RPBE//rev-vdW-DF2 run on bond-breaking step N2O* → NO* + nitrogen adatom on molybdenum (110) with a preadsorbed N(CH3)2 density of 4.5 nm⁻², 1.12 nm² surface supercell (remark: the layer rearranges into a higher form than its reference, and a lower one may exist; no saddle, as the path falls straight to the products) finished: energy at the proposed path's maximum minus that of the non-interacting adsorbed products = 2.22 eV
RPBE//rev-vdW-DF2 run on SiH3CH3* dissociation to SiH2CH3* + H* on the (10-12) face of Si-terminated TaSi2 carrying 7.9 CH3O per nm², 1.53 nm² surface supercell (remark: the surface itself rearranges; the layer rearranges into a higher form than its reference, and a lower one may exist; an adsorbed state may be short-lived; the layer rearranges into a lower form than its reference; the layer has a lower arrangement that the search missed; counts from the reactant's rearranged layer; the top may be too high, as its layer is in a higher form than the reactant's; the search may have missed a lower arrangement of the layer; may include a further rebuilding of the surface; the barrier may be far too high, as the top wasn't joined to the reactant; no saddle, as the path falls straight to the products) finished: energy at the proposed path's maximum minus that of the non-interacting adsorbed products = 0.61 eV
r2SCAN+rVV10//rev-vdW-DF2 run on the reaction MoF6* → MoF5* + F* on Si-terminated tetragonal MoSi2(112) precovered with 14.5 F per nm², 1.24 nm² cell (remark: the same calculation in rev-vdW-DF2 missed its lab check on clean surfaces' barriers; the surface itself rearranges; the layer rearranges into a lower form than its reference; an adsorbed state may be short-lived; it may split as it lands; the layer has a lower arrangement that the search missed; counts from the reactant's rearranged layer; the top may be too high, as its layer is in a higher form than the reactant's; may include a further rebuilding of the surface; no saddle was found on the path; the top lies below the separated reactants or products) finished: energy at the proposed path's maximum minus that of the non-interacting adsorbed products = 0.52 eV